[MACE-MPA-0+D3(BJ) (machine-learned potential)] InGa3AlAs2Sb3 (Cm): bulk modulus B = 56 GPa
[DFT (PBEsol)] SrIrCuZn (R3m): bulk modulus B = 72 GPa
[DFT (PBEsol)] RbKNaBi (F-43m): bulk modulus B = 15 GPa
[MACE-MPA-0 (machine-learned potential)] GaPOSe2S (P1): bulk modulus B = 22 GPa
[PET-MAD-S 1.6 (machine-learned potential)] Ag2Al2TeSe3 (Pm): bulk modulus B = 47 GPa
[MACE-MPA-0 (machine-learned potential)] HfCuNiAl (P63mc): bulk modulus B = 143 GPa
[MACE-MPA-0 (machine-learned potential)] Cr4Mg (I4/m): bulk modulus B = 126 GPa
[PET-OMAD-S (machine-learned potential)] Zr2TiNi (P4/mmm): bulk modulus B = 109 GPa
[PET-OMat-S (machine-learned potential)] TlAlPAs (Cm): bulk modulus B = 56 GPa
[HSE06 hybrid DFT] VWCuPt (Pmmm): bulk modulus B = 247 GPa
[DFT (PBEsol)] AuGa5Te8 (P-42m): bulk modulus B = 35 GPa
[HSEsol] SrC6 (R-3m): bulk modulus B = 157 GPa
[SevenNet-l3i5 (machine-learned potential)] Ni3PdAg (C2/c): bulk modulus B = 148 GPa
[PET-OMat-S (machine-learned potential)] TiNiCoAl (F-43m): bulk modulus B = 165 GPa
[DFT (PBEsol)] Cd2HfO4 (C2/m): bulk modulus B = 82 GPa
[DFT (PBEsol)] ZnBe4Se2Te3 (I-4m2): bulk modulus B = 64 GPa